Simulation summary

compound, space group, system, theory, remark, Hf 4f binding energy shift relative to defect-free bulk in the initial-state approximation (single atom 3.3 Å from the defect centre) [eV], Hf 4f binding-energy shift from the defect-free crystal in the initial-state approximation (average of 2 atoms 3.4 Å from the defect center) [eV], Hf 4f binding-energy shift from the defect-free crystal in the initial-state approximation (average of 3 atoms 3.5 Å from the defect center) [eV], Hf 4f binding energy shift relative to defect-free bulk in the initial-state approximation (single atom 3.6 Å from the defect centre) [eV], Hf 4f binding energy shift relative to defect-free bulk in the initial-state approximation (single atom 4.0 Å from the defect centre) [eV]
monoclinic HfO2, P21/c, "Mo on Hf's site, charge +2", r²SCAN, "such values missed their lab check, which had only other elements; the frozen core may make Hf's shifts 10 to 20% too large", 0.52, 0.46, 0.34, 0.39, 0.58